Computed values

Task: estimate the PBEsol ΔSCF on r2SCAN+rVV10 geometries result for a surface Ta atom (bonded to 5 N, and to O of the adsorbate; 0.6 Å below the adsorbate-free surface's top heavy atom; one of 2 alike) beside intact adsorbed acetic acid on bare cubic TaN(100), distorted (coverage 0.65 per nm²) (remark: its lab check passed, but had no case like this; the thin slab distorts; the surface is metastable, as it has a lower form; the slab is probably too thin, so it may be 0.4 eV off; its calibration, in a metal, may not carry over; at best metastable, as a reacted form is lower).
Answer: Ta 4f7/2 binding energy (referenced to the Fermi level, calibrated to one measured line) 23.77 eV

Task: estimate the RPBE ΔSCF on r2SCAN+rVV10 geometries result for a Ta atom (bonded to 5 Cl, and to 3 Ru of the surface) of intact adsorbed TaCl5 on bare Ru(0001) (coverage 0.99 per nm²) (remark: its lab check passed, but had no case like this; its calibration, in a metal, may not carry over; less sure for a transition metal in a compound).
Answer: Ta 4f7/2 binding energy (referenced to the Fermi level, calibrated to one measured line) 23.86 eV